DFT results

compound  space group  theory  theoretical minimum direct energy gap [eV]
orthorhombic Pb2InTaO6  No. 25  DFT-PBE  2.632